Calculated properties

Task: estimate the r²SCAN result for the (001) surface of Y4ZrN5 in I4/mmm.
Answer: surface energy σ 1.12 J/m2